Calculated properties

NaBaB12 (space group Fm-3m); DFT-r2SCAN; width of the clear window above the lowest plasmon 0.97 eV; width of the hyperbolic range of photon energy 0.00 eV; chroma C* 22; lightness L* 45; redness a* -4; yellowness b* -22
Ag2HgSnTe2S2 (space group C2); G0W0 from r²SCAN; electrons' onset of fast impact ionisation by G0W0 4.87 eV; calculated band gap by G0W0, as the ionisation rates use it 0.49 eV; holes' onset of fast impact ionisation by G0W0 3.6 eV; lifetime of electrons 15 eV above the conduction bottom by G0W0 0.56 fs
Rb2CeO3 (space group C2/m); TASK; calculated band gap 2.72 eV
LiMn3Br8 (space group R-3m); r²SCAN+rVV10; volume 25.6 Å³/atom